First-principles data

| Compound | Space group | System | Theory | Result |
|---|---|---|---|---|
| NbB2 | P6/mmm | Au on Nb's site | r2SCAN meta-GGA | net Bader charge of gold -0.12 e; local magnetic moment on Au 0 μ_B; relaxation volume 5.0 Å^3; minimum Au-B distance 2.26 Å; minimum Au-Nb distance 2.72 Å |
| V$_2$N | P$\bar{3}$1m | gold dopant on a nitrogen site, energetically preferred site among the inequivalent ones | r2SCAN meta-GGA | net Bader charge of gold -1.64 e; local magnetic moment on Au 0 μ_B; relaxation volume 16.6 Å^3; minimum Au-V distance 2.29 Å |